Calculations on gaseous Au(CO)⁺ (cation of: carbonylgold) with ωB97M-V//ωB97X-D3(BJ) yield a ground-state spin multiplicity of 1.
Calculations on Mo((CH3)3CN)(N(CH3)2) dissociation to Mo(N(CH3)2) + (CH3)3CN (all species adsorbed on Mo(111)) with RPBE//rev-vdW-DF2 (remark: this method puts whole depositions too far uphill) yield a reaction energy (each species adsorbed separately) of 0.52 eV.
Calculations on the gas-phase dissociative electron attachment e⁻ + guan → (CH3)2CHNCNCH(CH3)2⁻ + NMe2 (parent molecule: the neutral radical of the N,N'-diisopropyl-2-dimethylamidoguanidinato ligand) with r2SCAN-D4//ωB97X-D3(BJ) (remark: not checked against measurements) yield a thermochemical threshold energy at 0 K of 0.95 eV.
Calculations on inward diffusion of O at the ferromagnetic Co(0001) surface (O at 2.1 at./nm², from its strongest binding site on the surface to its strongest within 2.15 Å below it) with RPBE on rescaled rev-vdW-DF2 geometries yield an overall barrier (without zero-point energy) of 2.62 eV.